Simulation summary

hydroxylated α-quartz SiO$_{2}$(0001) with 9.7 geminal silanols per nm², etch step (*O)2Si(OH)2 + SF4(g) → (*O)2SiF(OH) + SF3(OH)(g) (SF4 replacing OH), 1.44 nm² slab cell
functional: RPBE//r²SCAN+rVV10
remark: r2SCAN+rVV10 missed its lab check on barriers
E$_{a}$ from the adsorbed state: 1.24 eV
energy of the TS referenced to the separated reactants: 1.37 eV
activation energy of the reverse reaction, measured from the adsorbed products: 1.26 eV
max_(i<j) (E$_{j}$ − E$_{i}$) along the reaction path, including desorption: 1.37 eV

otherwise H-passivated Si(001)-2×1 surface, reaction Si2H6(g) → SiH3* + SiH3* (dissociative adsorption; SiH3 goes to the P atom and SiH3 to the Si atom) at the two atoms of one dimer (bare Si and bare P), in-plane supercell area 2.36 nm²
functional: rev-vdW-DF2//r²SCAN+rVV10
remark: r2SCAN+rVV10 missed its lab check on barriers
E$_{a}$ from the adsorbed state: 0.51 eV
apparent barrier referenced to separated reactants: 0.09 eV
E$_{a}$,rev: 0.99 eV
overall reaction barrier, maximum energy rise from any state to a subsequent state: 0.51 eV

fluorosilicate glass (SiOF) with 7% F (modelled as Si36F8O68), reaction Si-F + HCl → Si-Cl + HF of one molecule with one Si-F bond, at the bond with the lowest transition state found
functional: rev-vdW-DF2 on r²SCAN+rVV10 geometries
remark: barely checked against measurements; the glass is a bond-switching model; probably about 0.2 eV too low, to judge by coupled cluster on molecules
ΔE‡ relative to the molecule's lowest minimum beside the bond: 1.54 eV

H/Si(110) at a coverage of one H on every top-layer Si atom, etch step (*Si)(*SiH)2SiF + HF(g) + HF(g) → (*SiH)2SiF2 + *SiH + HF(g) (HF breaking the Si-Si back bond, with a second HF as the proton's relay), A$_{cell}$ = 1.25 nm²
functional: HSE06-D3(BJ)//r²SCAN+rVV10 with a CCSD(T) cluster correction
remark: r2SCAN+rVV10 missed its lab check on barriers
E$_{a}$ (from the adsorbed state): 2.12 eV
ΔE‡ measured from the separated reactants: 1.52 eV
reverse barrier from an intermediate: 2.68 eV

β-Si3N4(0001) with 6.0 NH2 and 6.0 NH per nm², reaction N-SiH2I* + NH3 → N-SiH2(NH2)* + HI (co-reactant's ligand exchange; following N-H* + SiH2I2 → N-SiH2I* + HI; the grafted Si is bonded to one NH of the surface), 1.50 nm² cell
functional: HSE06-D3(BJ)//r²SCAN+rVV10
remark: r2SCAN+rVV10 missed its lab check on barriers
E$_{a}$ from the adsorbed state: 0.41 eV
apparent barrier referenced to separated reactants: 0.07 eV
reverse reaction barrier relative to the adsorbed product state: 0.67 eV
ΔE‡_overall, largest rise from any state to a subsequent one, desorption step included: 1.21 eV

otherwise H-passivated Si(001)-2×1 surface, reaction Br* + H* → HBr(g) (recombinative desorption) at the two atoms of one dimer (Si-Br and Ge-H), in-plane supercell area 2.36 nm²
functional: r²SCAN+rVV10
remark: this method missed its lab check on barriers; no saddle was found
E$_{a}$: 2.77 eV

bare monoclinic ZrO2(-111), etch step CF4(g) → CF3 (on 1 O) + F (on 1 Zr) (CF4 breaking its C-F bond), 1.33 nm² cell
functional: HSE06-D3(BJ)//r²SCAN+rVV10
remark: not checked against measurements
E$_{a}$ from the adsorbed state: 2.32 eV
energy of the TS referenced to the separated reactants: 2.04 eV
reverse reaction barrier: 4.11 eV
overall activation energy, taken as the largest climb from any state to a later one: 2.32 eV

Si(001) 2×1 surface, H-terminated away from the reaction site, with one C atom in the nearest top-layer site of the same kind not bonded to the reaction site, reaction Cl* + H* → HCl(g) (recombinative desorption) at the two atoms of one dimer (Si-Cl and Si-H), in-plane supercell area 2.36 nm²
functional: HSE06-D3(BJ)//r²SCAN+rVV10 with a ωB97M-V cluster correction
remark: r2SCAN+rVV10 missed its lab check on barriers; the saddle may be that of another motion
E$_{a}$: 2.84 eV
reverse reaction barrier relative to the adsorbed product state: 0.00 eV
ΔE‡_overall, largest rise from any state to a subsequent one, desorption step included: 3.10 eV